Calculated properties

Calculations on La on Hf's site in a stack of monoclinic HfO2(010) between TiN(001) electrodes (2.8 Å from the electrode's outer plane at interface 1, at a site bonded to 7 O, 9.4×10¹³ per cm²) with r2SCAN meta-GGA (remark: one site in one model; only its sign was checked against measurements) yield a shift of the electron barrier (positive if the effective work function rises) of 0.24 eV.